DFT results

Formula	System	Theory	Remark	Core-level O 1s binding-energy shift (relative to its element's mean in the defect-free film) [eV]
amorphous InGaZnO4 (cooled at 270 K/ps)	O atom (neighbours Zn at 1.90 Å (which has 4 O), Zn at 1.98 Å (4 O), Zn at 2.01 Å (4 O), Zn at 2.04 Å (4 O); 2.97 Å from the defect) at an O vacancy holding one H (charge +1; as H on metal; the missing O was bonded to 2 In and 2 Zn; nearest metals In at 1.9 Å, In at 2.4 Å, Zn at 2.8 Å, Zn at 2.8 Å and Zn at 3.0 Å)	LAK ΔSCF on r2SCAN geometries	not checked against measurements; a learned potential made the glass; without the cell's charged background, about 0.2 eV higher per unit of positive charge	0.74